{"formula": "diamond cubic Si", "sg": "Fd-3m", "case": "B on Si's site next to a vacancy of Si, charge 0, spin 1/2, about Cs symmetry, nucleus: Si with 4 Si at 2.34 to 2.38 Å, 5.94 Å from the atom with the most spin, mean of 2 alike", "xc": "HSE", "net unpaired spin inside the atomic Voronoi polyhedron [electrons]": 0.025, "spin-up minus spin-down s occupation in the atom's PAW sphere [electrons]": 0.002, "spin-up minus spin-down p occupation in the atom's PAW sphere [electrons]": 0.010}